DFT results

crystal; symmetry; method; remark; result
gadolinium vanadium oxide GdV2O4; I4_1/amd, tetragonal; HSE06; the magnetic order is undecided; "largest site-resolved magnetic moment 6.84 Bohr magnetons; net magnetization 1.01 T"
BiCo3O8; P41; r²SCAN+U; -; "largest site-resolved magnetic moment 0.97 Bohr magnetons; net magnetization 0.00 T; FM stabilisation energy against the most favourable competing order -16 meV per magnetic atom"
lithium niobium oxide LiNb2O5; P1, triclinic; r2SCAN; -; "largest site-resolved magnetic moment 0.37 Bohr magnetons; net magnetization 0.00 T"
AgCoF5; C2/c; r²SCAN+U; -; "largest site-resolved magnetic moment 3.05 Bohr magnetons; net magnetization 0.00 T; FM stabilisation energy against the most favourable competing order -120 meV per magnetic atom"